Relaxed structures from a DFT study of interstitial H near the interface of GeO2 on Ge(001)

They can include metastable forms and reference structures, such as a clean host or a free molecule. Learned potentials proposed many of the starting structures, and made any amorphous part.

A periodic cell (Ge124H6O63), relaxed in r2SCAN:
193
Lattice="11.3532 0 0 0 11.3532 0 0.4811 -0.3806 28.5721" pbc="T T T"
O 4.981 4.806 0.087
H 4.28 9.359 0.057
O 5.802 0.493 0.428
O 3.124 2.8 0.81
O 8.557 8.231 0.764
H 11.105 5.411 0.999
Ge 7.163 1.329 1.231
Ge 2.007 7.447 1.288
Ge 9.738 9.466 1.318
Ge 1.945 1.621 1.449
Ge 4.244 4.01 1.492
Ge 10.135 4.351 1.523
Ge 3.827 9.186 1.489
Ge 7.402 7.111 1.588
Ge 8.544 11.171 2.629
Ge 0.127 2.722 2.735
Ge 2.899 5.612 2.727
Ge 0.151 8.371 2.663
Ge 3.002 11.161 2.744
Ge 5.866 2.735 2.789
Ge 5.693 8.33 2.837
Ge 8.668 5.583 2.991
Ge 10.016 1.233 4.077
Ge 4.45 1.231 4.168
Ge 1.501 4.168 4.177
Ge 1.469 9.842 4.166
Ge 7.14 9.83 4.162
Ge 7.206 4.124 4.285
Ge 4.35 6.875 4.262
Ge 10.152 7.012 4.256
Ge 2.965 2.696 5.532
Ge 8.648 2.65 5.592
Ge 2.91 8.376 5.585
Ge 8.62 8.422 5.572
Ge 11.4 11.217 5.594
Ge 0.135 5.54 5.675
Ge 5.754 5.493 5.698
Ge 5.803 11.213 5.664
Ge 1.512 1.294 6.966
Ge 10.036 4.094 7.029
Ge 7.202 6.982 7.007
Ge 4.344 9.777 7.023
Ge 7.233 1.264 7.066
Ge 4.336 4.056 7.077
Ge 1.543 6.953 7.074
Ge 10.007 9.803 7.058
Ge 11.468 2.685 8.439
Ge 8.586 5.524 8.41
Ge 2.912 11.211 8.399
Ge 5.774 2.642 8.48
Ge 2.944 5.518 8.496
Ge 5.776 8.374 8.457
Ge 11.432 8.352 8.459
Ge 8.611 11.199 8.516
Ge 1.524 9.786 9.839
Ge 4.333 1.206 9.882
Ge 10.057 1.279 9.89
Ge 1.511 4.08 9.9
Ge 7.168 4.126 9.852
Ge 9.985 6.918 9.861
Ge 4.378 6.95 9.903
Ge 7.172 9.775 9.934
Ge 2.946 2.639 11.306
Ge 8.608 2.732 11.25
Ge 5.762 5.506 11.324
Ge 11.398 5.497 11.272
Ge 8.573 8.308 11.329
Ge 2.959 8.41 11.294
Ge 11.469 11.165 11.277
Ge 5.703 11.148 11.373
Ge 7.119 1.363 12.63
Ge 1.465 6.99 12.601
Ge 1.572 1.157 12.72
Ge 4.324 4.088 12.742
Ge 9.99 4.108 12.744
Ge 10.038 9.752 12.68
Ge 7.16 6.886 12.794
Ge 4.338 9.698 12.92
Ge 8.512 -0.14 13.91
Ge 11.419 2.556 14.005
Ge 2.747 5.497 14.002
Ge 11.496 8.349 14.129
Ge 5.821 2.778 14.202
Ge 8.574 5.5 14.238
Ge 2.949 -0.152 14.344
Ge 5.671 8.098 14.371
Ge 9.975 1.146 15.355
Ge 1.373 4.034 15.393
Ge 7.204 9.767 15.383
Ge 10.064 6.977 15.571
Ge 4.451 1.352 15.676
Ge 1.547 9.646 15.741
Ge 7.026 4.305 15.794
Ge 4.016 6.435 15.875
Ge 8.798 2.835 16.668
Ge 3.269 3.31 16.741
Ge 9.106 8.966 16.684
Ge 10.921 10.751 16.75
O 4.274 4.839 16.768
Ge 5.904 -0.226 16.908
Ge 11.196 5.232 16.854
O 9.854 4.136 17.283
Ge 2.89 8.148 17.396
H 6.798 0.54 17.886
H 0.461 5.542 18.202
Ge 7.584 5.79 18.205
O 11.106 0.295 18.3
O 8.478 2.09 18.289
O 8.324 8.735 18.303
O 2.653 2.917 18.367
Ge 4.554 9.736 18.411
O 1.984 7.247 18.702
O 3.818 -0.175 19.182
O 6.139 6.367 19.295
O 7.451 4.336 19.573
O 10.552 7.534 19.577
O 1.172 9.636 19.588
Ge 8.704 2.99 19.747
Ge 9.185 8.63 19.821
O 5.399 9.021 19.826
Ge 11.327 10.882 19.843
O 4.315 4.483 19.912
Ge 0.894 7.94 19.888
Ge 3.013 3.311 20.022
O 10.278 3.68 19.974
O 9.819 10.155 20.397
Ge 5.902 4.804 20.558
Ge 6.255 7.731 20.61
Ge 4.136 0.375 20.8
O 1.641 4.098 20.77
O 0.643 0.675 20.948
O 7.971 8.008 20.899
O 3.325 1.903 21.007
O 5.844 0.676 21.121
O 8.285 2.019 21.122
Ge 11.36 3.878 21.34
O 1.231 7.622 21.57
O 6.011 6.226 21.673
O 6.04 3.573 21.812
Ge 6.714 1.98 21.907
O 3.593 10.441 21.856
O 10.927 5.374 22.093
O 5.687 8.42 22.395
O 11.018 2.666 22.538
Ge 11.654 1.043 22.627
Ge 0.386 6.726 22.829
Ge 4.479 9.585 23.086
O 10.526 -0.13 23.209
Ge 6.09 6.912 23.518
O 1.717 1.05 23.64
O 6.955 1.671 23.596
O 10.365 7.538 23.581
O 7.719 6.214 23.7
O 3.636 3.071 23.791
O 4.543 6.089 23.91
O 3.275 8.673 23.947
O 1.647 6.335 23.981
H 3.925 3.947 24.079
O 5.178 10.809 24.092
O 8.075 10.518 24.309
Ge 6.69 0.206 24.501
Ge 3.172 7.024 24.539
Ge 2.3 2.364 24.647
Ge 9.207 6.646 24.588
Ge 9.682 -0.231 24.753
O 1.028 3.534 24.877
O 6.055 8.098 24.871
O 10.118 5.23 25.073
H 9.664 1.093 25.491
O 10.325 9.791 25.665
Ge 11.3 4.322 25.986
O 8.671 7.554 25.989
O 2.869 1.64 26.129
O 6.54 0.68 26.178
O 3.113 6.898 26.282
Ge 6.984 7.917 26.331
O 1.596 10.343 26.341
O 10.426 3.037 26.81
O 0.469 7.797 26.896
Ge 11.506 9.51 26.894
Ge 2.665 0.177 27.04
O 6.282 6.541 27.146
O 0.938 5.155 27.174
O 6.805 9.383 27.26
O 4.209 10.733 27.256
Ge 1.756 6.707 27.418
Ge 5.944 10.915 27.381
O 8.093 4.351 27.594
Ge 9.333 3.239 28.186
Ge 6.898 5.414 28.351
O 1.821 0.536 28.524
O 8.588 1.657 28.474
O 10.854 9.939 28.465

A periodic cell (Ge248H13O126, charge +1), relaxed in HSE06:
387
Lattice="11.3532 11.3532 0 -11.3532 11.3532 0 0.4811 -0.3806 28.5721" pbc="T T T"
H -7.025 9.298 0.067
H 4.328 9.302 0.069
O -6.347 16.196 0.136
O 5.008 16.191 0.138
O -5.548 11.9 0.578
O 5.796 11.91 0.577
O -2.774 8.24 0.813
O -8.195 14.186 0.845
O 3.155 14.184 0.848
O -2.777 19.593 0.813
H -0.194 5.439 1.032
H -0.195 16.794 1.036
Ge 2.019 7.426 1.298
Ge -1.59 9.476 1.329
Ge -4.153 12.713 1.323
Ge 7.197 12.716 1.321
Ge 2.02 18.779 1.306
Ge -1.591 20.829 1.327
Ge -9.384 13.007 1.444
Ge -1.169 4.37 1.531
Ge -7.495 9.167 1.5
Ge 3.856 9.168 1.5
Ge 1.967 13.006 1.453
Ge -7.08 15.386 1.524
Ge 4.272 15.384 1.526
Ge -1.169 15.726 1.537
Ge -3.899 7.115 1.659
Ge -3.901 18.47 1.662
Ge 0.19 8.389 2.672
Ge -8.305 11.177 2.715
Ge -2.75 11.195 2.662
Ge 3.047 11.176 2.72
Ge 8.601 11.196 2.659
Ge 0.189 19.743 2.675
Ge 0.17 2.749 2.752
Ge 2.933 5.637 2.761
Ge -5.451 14.134 2.837
Ge 0.17 14.104 2.759
Ge 5.902 14.134 2.839
Ge 2.935 16.99 2.765
Ge -5.618 8.359 2.864
Ge 5.733 8.36 2.865
Ge -2.616 5.591 3.028
Ge -2.618 16.946 3.033
Ge -1.283 12.614 4.093
Ge 10.07 12.616 4.089
Ge 1.54 4.193 4.193
Ge -9.836 9.88 4.154
Ge -4.169 9.864 4.175
Ge 1.515 9.877 4.154
Ge 7.183 9.866 4.174
Ge -6.868 12.603 4.165
Ge 4.487 12.602 4.167
Ge 1.541 15.547 4.198
Ge -4.098 4.162 4.316
Ge 4.394 6.91 4.279
Ge -1.142 7.036 4.272
Ge -4.1 15.514 4.317
Ge 4.398 18.264 4.281
Ge -1.143 18.391 4.276
Ge -8.338 14.079 5.534
Ge 3.017 14.078 5.537
Ge -2.643 2.689 5.604
Ge -8.394 8.423 5.585
Ge 2.957 8.422 5.586
Ge -2.68 8.454 5.571
Ge 0.107 11.253 5.598
Ge -2.644 14.04 5.605
Ge -2.682 19.811 5.573
Ge 0.108 22.61 5.596
Ge 0.198 5.579 5.693
Ge -5.502 11.252 5.669
Ge 5.852 11.253 5.671
Ge -5.543 16.898 5.711
Ge 0.199 16.933 5.695
Ge 5.814 16.898 5.713
Ge -1.252 4.136 7.036
Ge -4.08 7.021 7.011
Ge -6.953 9.819 7.022
Ge -1.293 9.844 7.044
Ge 4.397 9.818 7.021
Ge 10.06 9.848 7.043
Ge -9.787 12.687 6.967
Ge 1.567 12.684 6.966
Ge -1.251 15.486 7.035
Ge -4.086 18.376 7.009
Ge 1.603 7.003 7.077
Ge -4.067 12.661 7.06
Ge 7.287 12.664 7.06
Ge -6.963 15.455 7.063
Ge 4.395 15.455 7.063
Ge 1.608 18.357 7.076
Ge 0.181 2.73 8.446
Ge -2.684 5.581 8.42
Ge -5.507 8.415 8.443
Ge 5.84 8.415 8.444
Ge -8.379 11.264 8.398
Ge 2.973 11.261 8.399
Ge 0.182 14.078 8.445
Ge -2.685 16.934 8.411
Ge 0.14 19.766 8.446
Ge 3.005 5.561 8.486
Ge 0.137 8.409 8.452
Ge -2.678 11.249 8.5
Ge 8.678 11.254 8.5
Ge -5.511 14.066 8.462
Ge 5.846 14.067 8.465
Ge 3.012 16.915 8.485
Ge -4.095 4.177 9.844
Ge -9.769 9.836 9.826
Ge 1.581 9.836 9.829
Ge -6.963 12.655 9.846
Ge 4.389 12.654 9.843
Ge -4.096 15.531 9.834
Ge -1.229 1.323 9.885
Ge 1.575 4.14 9.897
Ge -6.897 6.985 9.874
Ge -1.282 6.982 9.869
Ge 4.443 6.988 9.876
Ge -4.115 9.828 9.899
Ge 7.236 9.831 9.892
Ge -1.227 12.667 9.883
Ge 1.582 15.488 9.89
Ge -1.279 18.332 9.855
Ge -8.328 8.44 11.246
Ge -2.656 14.139 11.238
Ge 0.197 -0.123 11.275
Ge 3.013 2.717 11.31
Ge -2.655 2.787 11.253
Ge -5.507 5.552 11.302
Ge 0.138 5.566 11.29
Ge 5.842 5.552 11.291
Ge -2.694 8.395 11.312
Ge 3.013 8.439 11.258
Ge 8.664 8.397 11.292
Ge -5.582 11.241 11.284
Ge 0.193 11.222 11.284
Ge 5.773 11.244 11.28
Ge 3.019 14.07 11.31
Ge 0.147 16.921 11.271
Ge 1.587 7.013 12.636
Ge -4.147 12.743 12.568
Ge 7.198 12.742 12.576
Ge 1.611 18.351 12.612
Ge 1.625 1.253 12.721
Ge -1.257 4.161 12.748
Ge 4.423 4.155 12.733
Ge -4.124 6.973 12.733
Ge 7.23 6.977 12.708
Ge -1.223 9.808 12.694
Ge 10.135 9.806 12.672
Ge 1.627 12.604 12.716
Ge -1.244 15.505 12.72
Ge 4.426 15.503 12.739
Ge -6.976 9.837 12.765
Ge 4.373 9.845 12.76
Ge -2.731 11.323 13.899
Ge 8.626 11.31 13.883
Ge 0.216 2.683 14.086
Ge 2.961 5.603 14.089
Ge 0.228 8.377 14.131
Ge 5.787 8.384 14.136
Ge 0.221 14.04 14.078
Ge -5.514 14.06 14.133
Ge 5.857 14.074 14.146
Ge -2.669 16.959 14.116
Ge 2.968 16.957 14.092
Ge 0.263 19.741 14.081
Ge -2.686 5.599 14.164
Ge -5.583 8.371 14.153
Ge -8.364 11.236 14.28
Ge 2.99 11.239 14.281
Ge -4.054 9.867 15.315
Ge 7.308 9.868 15.326
Ge -1.283 12.613 15.374
Ge 10.049 12.604 15.364
Ge 1.61 4.132 15.496
Ge -4.05 15.49 15.519
Ge 1.62 15.472 15.491
Ge -1.145 18.319 15.477
Ge -4.098 4.165 15.571
Ge -1.189 6.967 15.559
Ge 4.243 7.079 15.609
Ge 4.511 12.634 15.645
Ge 4.264 18.38 15.629
Ge 1.538 9.783 15.719
Ge -6.832 12.615 15.656
Ge 1.552 21.112 15.713
Ge 9.182 8.905 16.528
Ge -2.198 8.948 16.568
Ge 5.609 5.417 16.749
Ge -0.476 10.776 16.73
Ge 10.895 10.774 16.708
Ge -2.412 2.88 16.793
Ge -2.381 14.247 16.802
Ge 3.32 3.035 16.907
Ge -0.019 5.272 16.897
Ge -5.326 11.133 16.915
Ge 6.019 11.154 16.901
Ge 3.327 14.397 16.926
Ge -0.007 16.642 16.863
Ge 5.637 16.813 16.887
O -1.25 4.082 17.312
Ge 2.917 8.415 17.301
O -1.292 15.518 17.319
Ge 2.937 19.749 17.298
O 4.507 4.269 17.488
O 4.485 15.611 17.513
H -4.436 11.983 17.82
H 6.913 11.983 17.824
H 7.223 7.05 17.86
O 8.416 8.379 18.089
H 0.582 5.64 18.234
O -4.956 6.413 18.179
O 6.457 6.546 18.223
O -2.929 8.803 18.181
H 0.58 17.067 18.189
O 10.929 11.551 18.308
O 8.465 13.504 18.337
O -2.911 13.56 18.344
O 2.54 2.456 18.377
Ge -6.653 9.718 18.395
Ge 4.659 9.776 18.384
O -0.537 11.503 18.357
O 2.543 13.812 18.396
O 2.101 7.423 18.589
O 2.08 18.808 18.613
O -7.402 11.057 19.272
O 3.936 11.116 19.264
O -0.669 7.478 19.354
O -0.662 18.791 19.497
O -5.832 8.722 19.613
O 5.494 8.806 19.646
O 6.741 15.24 19.567
O -4.581 15.358 19.579
Ge -4.985 7.205 19.738
Ge -2.148 8.382 19.676
O 1.103 9.709 19.656
Ge -2.153 19.682 19.662
Ge 0.959 7.981 19.81
Ge -3.105 14.418 19.841
Ge 8.245 14.365 19.83
O 1.056 21.072 19.759
Ge 6.309 7.322 19.932
Ge -0.262 10.774 19.908
Ge 11.055 10.81 19.866
Ge 0.98 19.339 19.874
Ge 2.588 2.926 20.052
Ge 2.618 14.311 20.063
O -1.726 3.996 20.191
O -1.713 15.38 20.21
O 3.851 4.109 20.25
O 9.588 9.915 20.264
O 3.855 15.51 20.289
O 1.108 3.729 20.443
O -3.391 7.456 20.445
O 1.117 15.093 20.437
O 7.932 7.519 20.546
O -1.623 9.834 20.503
Ge -5.87 15.747 20.708
Ge 5.511 15.755 20.717
O -5.71 6.125 20.917
O 5.514 6.137 20.896
Ge -7.387 11.568 20.924
Ge 3.979 11.593 20.93
O 0.087 0.718 20.958
O 0.202 12.032 20.977
O -8.516 12.883 21.054
O 2.888 12.931 21.087
O -3.346 13.301 21.149
O 8.038 13.259 21.157
Ge -0.395 3.883 21.306
O -5.778 12.103 21.322
O 5.605 12.065 21.335
Ge -0.372 15.237 21.317
O 1.246 7.582 21.48
O 1.296 18.912 21.529
O -7.824 10.216 21.915
O 3.544 10.209 21.883
O -0.424 5.412 22.086
Ge -4.795 13.287 22.122
Ge 6.581 13.272 22.119
O -0.402 16.748 22.134
O -5.476 14.904 22.175
O 5.893 14.878 22.177
Ge -0.117 1.083 22.65
O -0.658 2.733 22.581
O -5.665 8.389 22.592
O 5.695 8.358 22.579
O -0.648 14.058 22.557
Ge -0.063 12.424 22.653
Ge 0.438 6.724 22.787
Ge 0.457 18.067 22.825
Ge -6.908 9.485 23.198
Ge 4.45 9.478 23.173
O -1.22 11.31 23.262
O 10.09 11.307 23.257
O 3.398 2.857 23.617
O -0.897 7.536 23.617
O -0.898 18.888 23.618
O 1.297 0.989 23.664
O -3.637 6.412 23.709
O 1.345 12.352 23.676
O -4.39 12.906 23.749
O 6.986 12.883 23.748
O 3.422 14.243 23.655
O -3.639 17.764 23.723
Ge -5.223 7.163 23.785
Ge 6.127 7.155 23.813
O 1.729 6.259 23.869
O 1.727 17.615 23.933
H 3.924 3.547 24.032
O 4.685 6.133 23.996
O 4.688 17.493 23.997
O -8.093 8.62 24.138
O 3.265 8.611 24.107
O -6.288 10.821 24.13
O 5.074 10.803 24.113
H 3.946 14.934 24.069
Ge 2.103 2.229 24.592
Ge -2.108 6.71 24.608
Ge 3.194 6.93 24.563
O -3.405 10.395 24.599
O 7.944 10.373 24.632
Ge 2.123 13.604 24.612
Ge -2.104 18.068 24.62
Ge 3.211 18.291 24.589
Ge -4.774 11.469 24.652
Ge 6.581 11.458 24.653
O 0.988 3.524 24.907
Ge -1.8 11.076 24.897
Ge 9.549 11.063 24.907
O 0.971 14.873 24.9
O -1.299 5.241 25.105
O -1.299 16.604 25.129
O -5.294 8.23 25.177
O 6.051 8.237 25.184
O -0.903 9.779 25.614
O 10.477 9.775 25.599
H -1.811 12.347 25.721
H 9.545 12.335 25.731
Ge -0.118 4.301 25.988
O -2.617 7.607 26.029
O -8.544 12.856 26.007
O 2.812 12.882 26.04
Ge -0.111 15.657 25.998
O -2.619 18.98 26.03
O 3.076 6.701 26.288
O -4.923 12.02 26.3
O 6.408 12.018 26.295
O 3.098 18.061 26.316
Ge -4.249 8.004 26.538
Ge 7.103 8.015 26.545
O -9.655 10.202 26.483
O 1.68 10.228 26.467
O -0.983 3.012 26.802
O -0.978 14.369 26.811
O 0.484 7.75 26.936
Ge 0.181 9.458 26.91
O 0.484 19.09 26.944
Ge 0.189 20.8 26.911
Ge -8.685 11.504 27.08
Ge 2.659 11.513 27.087
O 0.846 5.115 27.206
O 0.866 16.459 27.211
O -4.953 6.607 27.292
O 6.406 6.607 27.286
Ge 1.735 6.622 27.438
Ge 1.745 17.973 27.448
O -4.443 9.45 27.494
O 6.902 9.456 27.502
O -7.145 10.771 27.454
O 4.195 10.765 27.456
Ge -5.409 10.927 27.557
Ge 5.93 10.931 27.56
O -3.245 4.343 27.675
O -3.245 15.696 27.678
Ge -2.002 3.226 28.22
Ge -2.001 14.581 28.226
Ge -4.408 5.411 28.446
Ge -4.407 16.766 28.446
O -0.515 21.263 28.444
O -0.509 9.914 28.451
O -9.55 12.011 28.505
O 1.796 12.002 28.52
O -2.741 13.015 28.556
O 8.609 13.014 28.551
